| Formula | System | Theory | Remark | Result |
|---|---|---|---|---|
| thermal ALD of NiAl on Al/Ni-terminated NiAl(110) from Ni(EtCp)2, then Al(CH3)3 | doses: 10 Pa for 2 s then 100 Pa for 10 s, with 5 s purges | a mean-field microkinetic model on optB88-vdW//rev-vdW-DF2 (worse than guessing on published processes) | this model missed its lab check; growth from the precursor alone may be false; the model has no sink for the precursor's carbon, so any that stays limits growth; no growth of NiAl, with solid C favoured; that may be false, as this functional puts deposition too far uphill | net Al growth per cycle at 300 °C 0.016 atoms/nm²; net Ni growth per cycle at 300 °C 0.00 atoms/nm² |
| Ni2Al3 deposition on aluminum-terminated Ni2Al3(10-11) by thermal ALD with alternating pulses of Ni[MeC(NMe)2]2 (first) and Al(C2H5)3 | doses: 10 Pa for 2 s then 100 Pa for 10 s, with 5 s purges, Me-amd: N,N'-dimethylacetamidinate | a mean-field microkinetic model on RPBE//rev-vdW-DF2 (worse than guessing on published processes) | this model missed its lab check; growth from the precursor alone may be false; the precursor already loosens a ligand as it lands; the model has no sink for the precursor's carbon, so any that stays limits growth; saturation is unsure, as dense layers rebuild the surface; no growth of Ni2Al3, with solid C favoured; that may be false, as this functional puts deposition too far uphill; the co-reactant alone keeps depositing its own metal | net Al growth per cycle at 200 °C 0.00 atoms/nm²; net Ni growth per cycle at 200 °C 0.00 atoms/nm²; net Al growth per cycle at 300 °C 0.00 atoms/nm²; net Ni growth per cycle at 300 °C 0.00 atoms/nm²; net Al growth per cycle at 400 °C 0.034 atoms/nm²; net Ni growth per cycle at 400 °C 0.026 atoms/nm² |